Computed values

BiSb3SeTe5, sheet, +2% uniaxial strain in its plane, at right angles to a shortest lattice vector; PBEsol (remark: doubtful); EA 4.45 eV
NbSe₂Cl₂, sheet, +2% in-plane uniaxial strain perpendicular to the shortest lattice vector, other dimensions fixed; PBEsol; EA 4.23 eV
PbFI, sheet, uniaxial ΔL/L_0 = -1% along the in-plane direction orthogonal to a shortest lattice vector; rMS-RPBEl; EA 3.82 eV
WSeTe, sheet; rSCAN (remark: doubtful); EA 3.40 eV